Calculated properties

## P at the coincidence interface of Mo(110) with Ru(0001), one solute atom per 1.05 nm², matched at 15:16 surface cells, rotated by 24.7°, Ru strained by 3% and 0.9%
RPBE results
remark: not checked against measurements; an idealized interface, with no sites tried inside the Ru
segregation energy at the most stable site, relative to a substitutional site in bulk Mo (negative = favorable segregation): -1.07 eV

## Re segregant at the O-terminated Mo(110)/SiO2(0001) coincidence interface (SiO2 as α-quartz), substituting on the most compressed Mo site, one solute atom per 1.19 nm², matched at 17:6 surface cells, rotated by 4.7°, SiO2 strained by -0.9% and -4.3%
r²SCAN results
remark: not checked against measurements; an idealized interface, with no sites tried inside the SiO2; the partner has distorted
solute binding energy relative to a substitutional site in bulk Mo, negative if bound: 0.61 eV

## W at the coincidence interface of Mo(110) with TiN(001), one solute atom per 0.84 nm², matched at 12:10 surface cells, rotated by 26.2°, TiN strained by -1.9% and -4.1%
RPBE results
remark: not checked against measurements; an idealized interface, with no sites tried inside the TiN
segregation energy at the most stable site, relative to a substitutional site in bulk Mo (negative = favorable segregation): 0.02 eV

## Si at the bcc Mo Σ17 (530)[001] symmetric tilt grain boundary, one solute per 0.87 nm² of GB, occupying the Mo site that is most compressed
r²SCAN results
remark: this method missed its lab check
solute binding energy relative to a substitutional site in bulk Mo, negative if bound: -0.54 eV

## Re impurity at the Mo(110)/bcc-Ta(110) coincidence-site-lattice interface, 0.63 nm² of interface per solute atom, supercell with 9:8 surface cells, rotation angle 19.5°, in-plane strains in Ta of 1.1% and 1.1%
RPBE results
remark: not checked against measurements; an idealized interface, with no sites tried inside the Ta; an atom of the conductor has entered the other material
segregation energy at the most stable site, relative to a substitutional site in bulk Mo (negative = favorable segregation): -0.49 eV

## Cl segregated to the coincidence interface between Mo(110) and N-terminated wurtzite AlN(000-1), substituting on the most compressed Mo site, one solute atom per 0.84 nm², matched at 6:5 surface cells, rotated by 19.5°, AlN strained by 1.4% and -0.6%
r²SCAN results
remark: not checked against measurements; an idealized interface, with no sites tried inside the AlN
solute binding energy relative to a substitutional site in bulk Mo, negative if bound: -2.30 eV